Simulation summary

cesium potassium arsenide Cs₃K₃As₂ (#166)
functional: SevenNet-l3i5 (machine-learned potential)
formation energy: -0.18 eV per atom

Ge₂PtS₂Te₂ (#12), freestanding sheet, layer number N = 1
functional: rVV10
formation energy: -0.21 eV per atom